First-principles data

| Compound | Space group | Theory | Result |
|---|---|---|---|
| Al2Ca3P4 | C2/c | r2SCAN meta-GGA | average on-site harmonic force constant for calcium 75 N/m; average on-site harmonic force constant for aluminum 164 N/m; average on-site harmonic force constant for phosphorus 138 N/m |
| vacancy-ordered double perovskite Br6Rb2Ti | - | r2SCAN+rVV10 | average on-site harmonic force constant for rubidium 18 N/m; average on-site harmonic force constant for titanium 153 N/m; average on-site harmonic force constant for bromine 63 N/m |
| X1-La2O5Si | - | r2SCAN meta-GGA | average on-site harmonic force constant for lanthanum 195 N/m; average on-site harmonic force constant for silicon 728 N/m; average on-site harmonic force constant for oxygen 231 N/m |
| Pr2(C2O4)(HPO3)2·4H2O | P-1 | r2SCAN meta-GGA | average on-site harmonic force constant for praseodymium 235 N/m; average on-site harmonic force constant for hydrogen 249 N/m; average on-site harmonic force constant for carbon 886 N/m; average on-site harmonic force constant for phosphorus 979 N/m; average on-site harmonic force constant for oxygen 426 N/m |